Simulation summary

| compound | symmetry | case | functional | remark | result | lab value |
|---|---|---|---|---|---|---|
| rhombohedral C5 V2 Zr3 | R-3m, #166 | neutral missing C atom (Va_C) (next to 6 V), 40 atoms per supercell | HSE06 | - | density of states within about 0.4 eV of the Fermi level 0.219 states/eV per atom | - |
| tetragonal Co1 Cu2 Pt1 (110) | P4mm, #99 | 7.5 Å slab | HSE06 | - | work function 4.64 eV | - |
| trigonal As2 Cu2 Y1 | P-3m1, #164 | - | r2SCAN+SOC | doubtful: it includes the strain energy of another functional's geometry | formation energy -0.73 eV per atom | - |
| monoclinic Au3 Cu1 In1 | P21/c, #14 | - | vdW-DF3-opt2 | - | density of states within about 0.4 eV of the Fermi level 0.276 states/eV per atom | - |
| SrRhO6At | P312 | (11-20) surface, 5.4 Å film | HSE03 | - | electron affinity 4.07 eV | - |
| rhombohedral As1 Bi3 Ir4 S4 | R3, #146 | - | r2SCAN | - | electron effective mass 0.54 electron masses | - |
| monoclinic Ni3 Pt1 Si4 (010) | P21/m, #11 | 6.8 Å slab | HSE06 | - | density of states within about 0.2 eV of the Fermi level 0.296 states/eV per atom | - |
| hexagonal GST147 | P-3m1, #164 | - | MS1 | - | calculated widest gap near the Fermi level 0.243 eV; calculated gap between filled and empty levels 0.243 eV | GeSb4Te7 (amorphous): optical gap = 0.5 eV (film, optical transmission) |
| orthorhombic La2 Rh4 Sc1 Si3 | C222, #21 | Cu-on-Rh substitution (Cu_Rh) (site 2 of 3), 1 of 12 replaced | HSE06 | doubtful: it includes the strain energy of another functional's geometry | substitution energy 2.26 eV | - |
| monoclinic As1 Mg2 P3 Si2 | C2, #5 | - | MACE-MPA-0 (machine-learned potential) | - | shear modulus (Hill average) 29.21 GPa; Young's modulus (Hill average) 78.21 GPa; Poisson's ratio (Hill average) 0.339 | - |
| tetragonal Br1 Cl5 Cs2 K1 Mo1 | I4mm, #107 | - | optPBE-vdW | doubtful | electron effective mass 2.18 electron masses | - |
| monoclinic C6 Ge2 Si1 Sn1 | Cm, #8 | - | r2SCAN | - | volume 11.0 Å³ per atom | - |
| tetragonal Be2 S1 Se4 Zn3 (100) | I-4m2, #119 | 3.8 Å slab | r2SCAN+rVV10 | - | surface energy 0.46 J/m² | - |
| orthorhombic Cr1 Mg1 S4 Sc1 | Imma, #74 | Ti-on-Sc substitution (Ti_Sc), 1 of 4 replaced | r2SCAN | - | lattice constant a 7.336 Å; lattice constant b 7.354 Å; lattice constant c 10.40 Å; mean distance from the doped site to its 6 nearest neighbours 2.491 Å; change in volume per atom -0.911 % | - |
| orthorhombic Ag1 Cu5 Ni2 (110) | Pmm2, #25 | 6.2 Å slab | HSE06 | - | calculated band gap 0.00 eV | - |
| tetragonal ordered W0.5Mo2.5Al | P-4m2, #115 | neutral missing W atom (V_W), 32 atoms per supercell | r2SCAN | - | density of states within about 0.4 eV of the Fermi level 0.517 states/eV per atom | - |